Simulation summary

| formula | case | functional | remark | result |
|---|---|---|---|---|
| a-InGaZnO<sub>4</sub> (low density, 4.75 g/cc) | O atom (of a hydroxyl; neighbours Zn at 2.11 Å (which has 3 O), In at 2.16 Å (5 O), Ga at 2.28 Å (5 O); H at 0.965 Å; 0.97 Å from the defect) at interstitial H (charge -1; as a hydroxyl; nearest metals Zn at 2.6 Å, In at 2.7 Å, Ga at 2.7 Å, Zn at 2.8 Å and Ga at 2.9 Å) | LAK ΔSCF on r2SCAN geometries | a learned potential made the glass; metals trap two of the electrons, and in HSE06 such forms are almost never as stable as charge +1; includes a lasting rearrangement of the glass; without the cell's charged background, about 0.2 eV higher per unit of positive charge | core-electron binding energy shift ΔCEBE of O 1s from the O mean in the defect-free film 1.42 eV |
| alpha-quartz SiO<sub>2</sub> | fluorine interstitial, defect charge of +1 | DFT (r2SCAN) | metastable, as the same atoms form a lower defect; a lower, rearranged state exists | Bader effective charge of an individual O atom at a distance of 3.8 Å from the defect center -1.59 e |